Compound	Symmetry	System	Theory	Remark	Result
ordered CuIn0.5Ga0.5S2	#121	at p = 1.5 GPa	HSE	-	calculated minimum direct band gap 1.560 eV; directionally averaged hole effective mass (harmonic mean) 0.436 mₑ
Li5MnPt6	#71	-	HSE	not the ground state	average volume per atom 13.9 Å3/atom
Zr2Co2Li	Immm	-3% uniaxial strain along [010], other dimensions held	GGA-PBEsol	-	strain energy Es 9.444 meV atom⁻¹; stress along the uniaxial loading direction (positive for tension) -6.500 GPa
MnPd11	Immm	spins alternating (110) planes	r²SCAN	-	DOS within ~0.4 eV of EF 1.335 states/eV per atom; largest atomic spin magnetic moment 4.122 μB